Calculated properties

amorphous InGaZnO4 with one O atom replaced by F, first shell of the O site before the defect is introduced: Zn at 1.97 Å, In at 2.06, 2.20 and 2.21 Å | HISS (remark: a learned potential made the glass; not checked against measurements; one site in one model) | reaction energy for filling the oxygen vacancy with ½F2 (charge state 0 → +1, Fermi level at the CBM, negative if favorable) -3.53 eV | reaction energy for filling the oxygen vacancy with ½F2 (charge state +2 → +1, Fermi level at the CBM, negative if favorable) -5.11 eV